Simulation summary

## NiPd4InAs [P4/mmm]
r2SCAN meta-GGA results
net magnetic moment μ: 0.00 μ_B/atom

## MnAg3Au2 [C2/m], (001) face
r2SCAN meta-GGA results
γ_surf: 1.09 J/m²

## Cu3N [Pm-3m]
r2SCAN meta-GGA results
density: 6.25 g/cm3
atomization energy per atom: 3.88 eV atom⁻¹
experimental value: density = 5.84 g/cm³ (298 K)

## FeSi-type RuSi
r2SCAN meta-GGA results
bulk modulus K: 223 GPa

## Zr6GeSi [P-4]
r2SCAN meta-GGA results
elastic shear modulus: 58 GPa
Young's modulus (Y): 149 GPa

## K13Sc24S40 [P3m1]
r2SCAN+rVV10 results
density: 2.76 g/cm3
atomization energy per atom: 5.15 eV atom⁻¹
electronic DOS g(E_F): 0.182 per eV per atom

## monoclinic In2Ge2O7, compare: structure
BEEF-vdW results
energy of formation ΔE_f at the BEEF-vdW level: -1.602 eV atom⁻¹
BEEF-vdW ensemble standard deviation of the formation energy: 0.177 eV atom⁻¹
σ(ΔE) relative to the lower-energy polymorph reported in its trial: 43 meV per atom
ensemble probability of a negative energy relative to the trial's reported lower-energy structure: 76 %

## Ag3AuRu2(SO4)6 [P-1]
r2SCAN meta-GGA results
formation energy from the elements: -1.08 eV atom⁻¹

## Pr2CuGe6H3 [C2/m]
r2SCAN meta-GGA results
cell volume per atom: 18.4 Å^3/atom

## TlBa15W7TcO40 [Cm], (20-3) surface
r2SCAN meta-GGA results
remark: may be polar
γ_surf: 0.58 J/m²

## B20 PtGa
DFT (PBEsol) results
density: 14.92 g/cm3
electronic DOS g(E_F): 0.22 per eV per atom

## La3GdW6O24 [C2]
r2SCAN meta-GGA results
formation energy from the elements: -2.83 eV atom⁻¹